DFT results

- Rb2TbHoO4 in P2/m: r²SCAN (remark: 4f levels left out) energy above hull 1 meV/atom, density 6.80 g/cm³
- SnSb3As in Cc: r2SCAN+rVV10 hole mass (along b) 0.32 m_e, hole mass (at 7° from the normal to the bc plane) 0.56 m_e, hole mass (at 7° from c) 1.5 m_e
- LiMgPdSn-type MnCoNiAl: r²SCAN (remark: metallic, and in good metals electrons carry most of the heat) bulk over shear modulus 1.63, longitudinal sound speed 6.86 km/s, transverse sound speed 3.99 km/s, mean sound speed 4.42 km/s, Debye temperature 579 K, minimum lattice thermal conductivity 1.6 W/(m K)
- CsBa2At5 in Immm: r2SCAN+rVV10 electrons per atom (filled shells, Cs 5p) 6.0, band centre from the valence band top (filled shells, Cs 5p) -8.29 eV, electrons per atom (filled shells, Ba 5p) 6.0, band centre from the valence band top (filled shells, Ba 5p) -12.65 eV, electrons per atom (filled shells, At 6p) 5.7, band centre from the valence band top (filled shells, At 6p) -1.43 eV
- C16H12CoN6S2 in C2/c: r2SCAN+rVV10 site moments (Co) 2.53 μB
- K2SeI2Br4 in I4/m: r2SCAN+rVV10 hole mass (in the ab plane) 3.2 m_e, hole mass (along c) 0.81 m_e
- Ba2SrRhO6 in C2/m: r²SCAN nearest neighbours (Rh–O) 1.92 Å, nearest neighbours (Sr–O) 2.39 Å, nearest neighbours (Ba–O) 2.73 Å
- CaCuN in P42/mmc: r²SCAN elastic constant (C11) 263 GPa, elastic constant (C12) 50.5 GPa, elastic constant (C13) 49.3 GPa, elastic constant (C33) 141 GPa, elastic constant (C44) 41.8 GPa, elastic constant (C66) 34.4 GPa
- K3NaZn2F8 in P-3m1: r²SCAN energy above hull 87 meV/atom, cohesive energy 3.76 eV/atom, density 3.12 g/cm³
- Na2MnSnS4 in C2: r2SCAN+rVV10 sizes of spin moments (with spin-orbit coupling, Mn) 4.19 μB
- SrLaZn3 in Cmcm: r²SCAN mean Bader charge (Sr) 1.35 e, mean Bader charge (La) 1.08 e, mean Bader charge (Zn) -0.81 e
- BaMn2C2 in I4/mmm: r²SCAN largest spin moment within a sphere 2.49 μB